Relaxed structures from a DFT study of a free-standing (100) film of 6 cation layers cut from rutile (P42/mnm) TiO2; 2×2 cell, with 1 H2O taken up on each face per 54 Å² cell

They can include metastable forms, forms that only their symmetry keeps from distorting, and reference structures, such as a clean host or a free molecule. Many lattices were held, and may come from another functional. Learned potentials proposed many of the starting structures, and made any amorphous part.

A film (4 H, 50 O and 24 Ti atoms), relaxed in r2SCAN+rVV10:
78
Lattice="5.9013 0 0 0 9.1678 0 0 0 28.6" pbc="T T F"
H 3.667 2.198 6.982
O 2.867 1.659 7.083
H 1.748 3.036 7.192
O 1.527 3.934 7.548
O 4.453 3.97 7.634
O 1.433 8.505 7.589
O 4.449 8.5 7.587
Ti 2.938 0.18 8.197
Ti 5.886 9.007 8.58
Ti 5.88 4.535 8.661
Ti 3.038 4.57 8.698
O 1.502 5.674 9.26
O 1.431 1.06 9.387
O 4.476 1.086 9.353
O 4.467 5.653 9.385
O 0.021 3.306 9.964
O 2.966 3.288 9.959
O 0.008 7.844 9.975
O 2.98 7.881 9.971
Ti 1.61 6.972 10.73
Ti 1.492 2.188 10.795
Ti 4.439 2.18 10.804
Ti 4.452 6.92 10.95
O 0.011 1.424 11.716
O 2.969 1.408 11.693
O 0.014 5.987 11.707
O 2.957 5.996 11.683
O 4.435 3.71 12.243
O 1.495 3.705 12.25
O 1.487 8.313 12.259
O 4.452 8.307 12.274
Ti 2.963 4.516 13.131
Ti 0.019 4.581 13.051
Ti 0.051 0.008 13.176
Ti 2.943 0.017 13.222
O 1.498 0.953 14.022
O 4.44 0.965 14.022
O 1.494 5.544 14.006
O 4.438 5.544 14.008
O 0.02 3.263 14.556
O 2.97 3.269 14.558
O 0.012 7.829 14.556
O 2.972 7.829 14.554
Ti 4.443 2.267 15.444
Ti 1.476 6.809 15.384
Ti 4.453 6.831 15.358
Ti 1.461 2.411 15.525
O 0.015 1.436 16.315
O 2.973 1.447 16.324
O 0.019 6.014 16.316
O 2.961 6.007 16.303
O 1.496 8.305 16.84
O 1.479 3.722 16.894
O 4.458 3.717 16.907
O 4.44 8.292 16.859
Ti 3.026 4.676 17.731
Ti 0.017 9.078 17.729
Ti 2.967 9.089 17.716
Ti 5.858 4.64 17.834
O 1.484 1.033 18.597
O 4.446 1.02 18.599
O 1.504 5.578 18.605
O 4.431 5.594 18.602
O 2.941 3.374 19.208
O 0.071 7.971 19.171
O 2.943 7.998 19.197
O 0.008 3.395 19.321
Ti 1.526 2.229 19.917
Ti 4.376 2.266 19.876
Ti 1.525 6.773 19.983
Ti 4.476 7.115 20.369
O 2.957 1.665 20.933
O 5.883 1.637 21.023
O 0.078 6.265 20.975
O 2.962 6.268 20.98
H 5.641 0.733 21.367
O 4.555 8.578 21.504
H 3.748 9.104 21.618

A film (4 H, 50 O and 24 Ti atoms), relaxed in r2SCAN+rVV10:
78
Lattice="5.9013 0 0 0 9.1678 0 0 0 29" pbc="T T F"
H 1.293 8.282 6.999
O 2.875 1.519 7.396
H 2.299 2.307 7.413
O 1.416 8.391 7.947
O 1.509 3.971 7.983
O 4.447 4.092 7.959
O 4.502 8.529 7.968
Ti 3.045 0.247 8.628
Ti 0.022 4.518 8.975
Ti 2.979 4.532 8.976
Ti 5.839 9.096 9.095
O 1.447 1.046 9.716
O 1.477 5.688 9.723
O 4.449 1.066 9.756
O 4.449 5.676 9.788
O 0.002 3.278 10.32
O 2.965 3.267 10.308
O 2.949 7.886 10.353
O 5.898 7.893 10.394
Ti 1.585 6.938 11.141
Ti 1.483 2.231 11.157
Ti 4.403 6.861 11.236
Ti 4.425 2.293 11.278
O 0.009 1.434 12.071
O 2.949 1.431 12.064
O 2.946 6.013 12.1
O 5.898 6.006 12.115
O 1.483 3.719 12.619
O 4.423 3.712 12.617
O 1.473 8.325 12.654
O 4.431 8.331 12.657
Ti 0.024 4.63 13.447
Ti 0 9.15 13.522
Ti 2.923 0.017 13.593
Ti 2.935 4.539 13.551
O 1.482 0.972 14.405
O 4.425 0.981 14.402
O 1.48 5.542 14.397
O 4.423 5.544 14.399
O 0 3.267 14.938
O 2.959 3.277 14.934
O 2.953 7.835 14.941
O 5.899 7.831 14.941
Ti 4.444 2.282 15.809
Ti 1.457 6.848 15.803
Ti 4.433 6.846 15.75
Ti 1.448 2.353 15.878
O 0 1.439 16.7
O 2.958 1.45 16.705
O 0.004 6.025 16.703
O 2.946 6.018 16.689
O 1.48 8.312 17.224
O 4.426 8.3 17.246
O 1.479 3.72 17.265
O 4.439 3.721 17.291
Ti 2.945 4.61 18.058
Ti 2.956 9.102 18.107
Ti 5.9 9.088 18.13
Ti 5.792 4.686 18.256
O 1.468 1.038 18.985
O 4.43 1.024 18.986
O 1.486 5.576 18.986
O 4.413 5.604 18.996
O 2.924 3.377 19.594
O 0.06 7.971 19.553
O 2.924 8 19.579
O 5.89 3.397 19.717
Ti 1.505 2.234 20.31
Ti 4.357 2.275 20.267
Ti 1.518 6.767 20.363
Ti 4.462 7.097 20.743
O 2.938 1.677 21.326
O 5.862 1.629 21.408
O 0.069 6.263 21.357
O 2.95 6.26 21.364
H 5.614 0.723 21.746
O 4.539 8.57 21.875
H 3.728 9.088 22.001

A film (4 H, 50 O and 24 Ti atoms), relaxed in r2SCAN+rVV10:
78
Lattice="5.9013 0 0 0 9.1678 0 0 0 29" pbc="T T F"
H 4.279 8.146 6.989
H 0.688 2.422 7.337
O 0.14 1.611 7.374
O 4.4 4.098 7.937
O 4.389 8.517 7.867
O 1.437 4.002 7.955
O 1.56 8.479 7.983
Ti 0.127 0.312 8.571
Ti 2.928 4.522 8.96
Ti 5.866 4.535 8.966
Ti 2.895 9.088 9.067
O 4.422 1.033 9.695
O 1.507 1.075 9.714
O 1.466 5.684 9.721
O 4.392 5.679 9.764
O 2.945 3.271 10.297
O 5.89 3.265 10.29
O 2.943 7.89 10.376
O 5.898 7.868 10.366
Ti 4.427 2.216 11.128
Ti 1.416 6.874 11.182
Ti 4.511 6.934 11.172
Ti 1.478 2.302 11.275
O 2.948 1.423 12.043
O 5.897 1.422 12.043
O 2.928 5.999 12.104
O 5.901 5.999 12.09
O 1.463 3.701 12.601
O 4.422 3.712 12.606
O 1.471 8.321 12.644
O 4.414 8.321 12.646
Ti 2.966 4.642 13.43
Ti 5.87 4.53 13.531
Ti 2.959 9.125 13.524
Ti 0.038 0.04 13.571
O 1.462 0.972 14.387
O 4.421 0.976 14.386
O 1.461 5.536 14.386
O 4.423 5.538 14.384
O 2.942 3.266 14.93
O 5.892 3.27 14.92
O 2.947 7.829 14.93
O 5.889 7.83 14.927
Ti 1.461 6.824 15.75
Ti 4.406 2.27 15.801
Ti 4.436 6.86 15.774
Ti 1.493 2.376 15.867
O 2.946 1.44 16.695
O 5.888 1.44 16.684
O 2.941 6.014 16.675
O 5.893 6.023 16.69
O 1.472 8.309 17.214
O 4.415 8.295 17.228
O 1.461 3.721 17.258
O 4.43 3.717 17.278
Ti 2.954 4.626 18.062
Ti 2.939 9.083 18.108
Ti 5.899 9.106 18.094
Ti 5.796 4.669 18.232
O 1.464 1.035 18.971
O 4.413 1.023 18.971
O 1.475 5.577 18.974
O 4.401 5.596 18.978
O 0.046 7.978 19.538
O 2.911 3.375 19.582
O 2.916 7.995 19.569
O 5.88 3.394 19.703
Ti 1.495 2.231 20.299
Ti 4.347 2.27 20.251
Ti 1.489 6.769 20.35
Ti 4.446 7.104 20.733
O 2.926 1.675 21.313
O 0.046 6.255 21.342
O 5.851 1.626 21.393
O 2.929 6.274 21.354
H 5.601 0.72 21.731
O 4.53 8.571 21.871
H 3.719 9.083 22.011
